Within HISS, hydrogen interstitial (H_i) in low-density amorphous InGaZnO4, density 4.75 g/cc (sample #7 (168 atoms), Fermi level at the CBM, relative to ½H2) (remark: a learned potential made the glass; not checked against measurements; includes a lasting rearrangement of the glass) is found to have a formation energy E_f at the most favorable site for OH with two neighboring trapped electrons at charge -1 of -0.92 eV.